Calculations on Mg5PdAu2 (Pbam) with r²SCAN yield a formation energy of -0.53 eV per atom.